Within r2SCAN, H_O in low-density a-InGaZnO₄ (4.75 g/cm³) (charge -1, H coordinated to In at 1.78 Å, nearest-neighbour O of H at 2.72 Å) (remark: a learned potential made the glass; this method's wavenumbers just missed their lab check) is found to have a highest H vibrational frequency in the harmonic approximation of 1545 cm^-1 and a net Bader charge of H of -0.42 e.
Within r2SCAN, interstitial H in amorphous In-Ga-Zn oxide (In:Ga:Zn = 10:1:1) (charge -1, with H bonded to In at 1.86 Å, In at 2.24 Å, and 2.53 Å from the nearest O) (remark: a learned potential made the glass; this method's wavenumbers just missed their lab check) is found to have a highest H vibrational frequency in the harmonic approximation of 1397 cm^-1 and a net Bader charge of H of -0.48 e.
H interstitial in an amorphous Ga-Zn mixed oxide (Ga:Zn = 1:1 by moles of metal) (charge: -1, H–Zn bonds: 1.65 Å and 1.82 Å, nearest O to H: 2.68 Å) was studied in r2SCAN (remark: a learned potential made the glass; this method's wavenumbers just missed their lab check), where its highest H vibrational frequency in the harmonic approximation equals 1551 cm^-1 and its net Bader charge of H equals -0.45 e.
H interstitial in an amorphous In-Zn mixed oxide (In:Zn = 2:1 by moles of metal) (charge: -1, H–In bonds: 1.87 Å and 2.03 Å, nearest O to H: 2.34 Å) was studied in r2SCAN (remark: a learned potential made the glass; this method's wavenumbers just missed their lab check), where its highest H vibrational frequency in the harmonic approximation equals 1337 cm^-1 and its net Bader charge of H equals -0.44 e.
Within r2SCAN, interstitial H in a non-crystalline In-Ga-Zn mixed oxide (In:Ga:Zn = 5:1:6 by moles of metal) (charge: -1, H–Zn bonds: 1.66 Å and 1.72 Å, nearest O to H: 2.71 Å) (remark: a learned potential made the glass; this method's wavenumbers just missed their lab check) is found to have a highest H vibrational frequency in the harmonic approximation of 1538 cm^-1 and a net Bader charge of H of -0.44 e.
H_O (one H on an O site) in amorphous In-Ga-Zn oxide with In:Ga:Zn = 3:1:1 (defect charge +1, H bridging Ga and In at 1.59 and 2.17 Å respectively, H to nearest O 2.72 Å) was studied in r2SCAN (remark: a learned potential made the glass; this method's wavenumbers just missed their lab check), where its highest H vibrational frequency in the harmonic approximation equals 1742 cm^-1 and its net Bader charge of H equals -0.45 e.
Within r2SCAN, H interstitial in an amorphous In-Zn mixed oxide (In:Zn = 5:1 by moles of metal) (charge: -1, H–In bonds: 1.87 Å and 2.15 Å, nearest O to H: 2.56 Å) (remark: a learned potential made the glass; this method's wavenumbers just missed their lab check) is found to have a highest H vibrational frequency in the harmonic approximation of 1280 cm^-1 and a net Bader charge of H of -0.42 e.
interstitial H in amorphous In-Ga-Zn oxide (In:Ga:Zn = 3:2:1) (charge -1, with H bonded to Ga at 1.73 Å, Ga at 1.92 Å, and 2.37 Å from the nearest O) was studied in r2SCAN (remark: a learned potential made the glass; this method's wavenumbers just missed their lab check), where its highest H vibrational frequency in the harmonic approximation equals 1413 cm^-1 and its net Bader charge of H equals -0.50 e.
H interstitial in an amorphous In-Zn mixed oxide (In:Zn = 1:3 by moles of metal) (charge: -1, H–Zn bonds: 1.67 Å and 1.71 Å, nearest O to H: 2.44 Å) was studied in r2SCAN (remark: a learned potential made the glass; this method's wavenumbers just missed their lab check), where its highest H vibrational frequency in the harmonic approximation equals 1434 cm^-1 and its net Bader charge of H equals -0.41 e.
Within r2SCAN, one H sitting in an O vacancy of amorphous In-Ga oxide having In:Ga = 2:1 (+1 charge state, H coordinated to one Ga (1.73 Å) and two In (2.06, 2.34 Å), nearest O 2.60 Å from H) (remark: a learned potential made the glass; this method's wavenumbers just missed their lab check) is found to have a highest H vibrational frequency in the harmonic approximation of 1340 cm^-1 and a net Bader charge of H of -0.50 e.
Within r2SCAN, H_O (one H on an O site) in amorphous In-Ga-Zn oxide with In:Ga:Zn = 2:3:1 (defect charge -1, H bridging Ga and Zn at 1.65 and 1.72 Å respectively, H to nearest O 2.53 Å) (remark: a learned potential made the glass; this method's wavenumbers just missed their lab check) is found to have a highest H vibrational frequency in the harmonic approximation of 1740 cm^-1 and a net Bader charge of H of -0.45 e.
interstitial H in a non-crystalline In-Ga-Zn mixed oxide (In:Ga:Zn = 4:2:3 by moles of metal) (-1 charge state, H coordinated to one Zn (1.63 Å) and two In (1.92, 2.40 Å), nearest O 2.30 Å from H) was studied in r2SCAN (remark: a learned potential made the glass; this method's wavenumbers just missed their lab check), where its highest H vibrational frequency in the harmonic approximation equals 1655 cm^-1 and its net Bader charge of H equals -0.45 e.